Simulation summary

Crystal, Space group, Functional, Theoretical minimum direct band gap [eV]
ordered Mg₀.₇₅Cd₀.₂₅O, "R3̄m, No. 166", PBEsol+D3(BJ)+U, 2.477